Simulation summary

| crystal | symmetry | case | method | surface energy [J/m2] |
|---|---|---|---|---|
| CsKZn2As2 | P-3m1 | (11-20) surface, 6.3 Å film | PET-MAD-S 1.6 (machine-learned potential) | 0.5 |